Simulation summary

We ran r2SCAN ΔSCF on r2SCAN+rVV10 geometries on an O atom (bonded to O and Si of the surface) of adsorbed atomic O on CH3-functionalized a-SiO2 with 4.1 Si-CH3 sites per nm² (adsorption density 0.69 nm⁻²) (remark: not checked against measurements; one small patch, and a learned potential made the glass; at best metastable, as a reacted form is lower; a bond of the surface opens) and found that its initial-state contribution to the O 1s core-level shift relative to O bonded to 2 H in gas-phase H2O is 1.26 eV.